Task: estimate the r2SCAN+rVV10 result for Cd$_{2}$Na$_{7}$(10$\bar{1}$0) in #164.
Answer: surface formation energy 0.33 J/m^2

Q: What does DD-RSH-CAM with spin-orbit coupling give for Y$_{6}$Sr$_{2}$BaO$_{12}$ in #174?
A: The theoretical difference between the lowest direct and fundamental band gaps (E$_{dir}$ − E$_{g}$) in DD-RSH-CAM is 0.00 eV.

Task: estimate the r2SCAN meta-GGA result for Sn$_{3}$Pr$_{5}$ in #140 (remark: 4f moments left out; the magnetic order is undecided).
Answer: magnetic moment 0.41 Bohr magnetons per atom

Task: estimate the r2SCAN meta-GGA result for MoTa$_{6}$(31$\bar{1}$) in #12.
Answer: surface formation energy 2.65 J/m^2

Task: estimate the r2SCAN meta-GGA result for Al$_{4}$Ta$_{11}$ in #10.
Answer: bulk modulus B 185 GPa

Q: What does r2SCAN+rVV10 give for InBiO$_{4}$ in #65?
A: The width of the energy window where the principal components of Re ε differ in sign is 0.00 eV, the chroma C* is 1, the lightness in CIE L*a*b* colour space is 50, the a* (redness/greenness) is 1, the b* component in CIE L*a*b* color space is 0.0 and the flat-surface solar absorptance is 81 %.

Q: What does DD-RSH-CAM with spin-orbit coupling give for GaP?
A: The theoretical energy gap is 2.29 eV.
In experiments on it, the band gap is 2.26 eV (approximate).

Q: What does r2SCAN meta-GGA give for ilmenite-type VCuO$_{3}$ in #148?
A: The ρ is 5.47 g/cc, the energy relative to the most stable decomposition products is -4 meV per atom and the atomisation energy per atom is 5.33 eV/atom.